Simulation summary

Compound & System & Theory & Remark & Harmonic wavenumber [cm-1] \\
\hline
α-cristobalite SiO2(101) surface with 4.9 single silanol groups per nm² & gain peak (mostly the Si-O stretch of O bonded to Ge and Si) in the infrared difference spectrum (after less before, reacting groups only, field normal to the surface, 20 cm-1 line width) of the step Ge-O-H* + Hf(NMe2)4 → Ge-O-Hf(NMe2)3* + HNMe2 (earlier: GeCl4 binds at O-H and loses Cl as HCl, then H2O replaces the grafted group's Cl with OH, releasing HCl (three times)), 1.6 nm² cell & r2SCAN+rVV10 & such values missed their lab check in r2SCAN+rVV10; the product may have lower forms & 1087 \\